orthorhombic V2SrBa3O8 (space group Amm2)
functional: vdW-DF
remark: doubtful: it includes the strain energy of another functional's geometry
formation energy: -3.00 eV per atom

tetragonal Al2HgPo4 (space group I-4), V_Hg^{×}, supercell size: 35 atoms, reference: pure elements
functional: r2SCAN
remark: doubtful
ΔE_f: 1.36 eV